{"compound": "NaCaLaF6", "space_group": "#143", "system": "-2% biaxial strain in the (0001) plane", "method": "r2SCAN+SOC", "volume [A^3/atom]": 13}
{"compound": "Hf4C3N", "space_group": "Cmmm", "method": "TM", "volume [A^3/atom]": 12}
{"compound": "AgAl2O3I", "space_group": "#8", "method": "HSE", "volume [A^3/atom]": 16}
{"compound": "ordered Si0.5Ge0.25Sn0.25", "space_group": "#42", "system": "+1.5% uniaxial strain along [001]", "method": "LDA", "volume [A^3/atom]": 25}
{"compound": "Fe3PdB2", "space_group": "Fmm2", "method": "r²SCAN", "volume [A^3/atom]": 10}
{"compound": "Cs3Bi3Te2SSe3", "space_group": "#8", "method": "rMS-RPBEl", "volume [A^3/atom]": 38}
{"compound": "HgBe2S2Se", "space_group": "R3m", "method": "HISS+SOC", "volume [A^3/atom]": 18}
{"compound": "RaCaBr4", "space_group": "#12", "method": "r2SCAN+D4", "volume [A^3/atom]": 35}